Simulation summary

Task: estimate the rVV10 result for Ti₂PtSe₆ in C2/m, #12 (at 3 GPa).
Answer: volume 21.6 Å³/atom

Task: estimate the SCAN+rVV10 result for FeNiAl₂ in P4/mmm, #123.
Answer: volume 11.3 Å³/atom

Task: estimate the r2SCAN result for Ag₇Ni in C2/m, #12.
Answer: volume 16.4 Å³/atom

Q: What does MACE-MPA-0 (machine-learned potential) give for BeCuGaSe₃ in Cc, #9 (under biaxial strain of +0.5% in the (001) plane)?
A: The volume is 21.0 Å³/atom.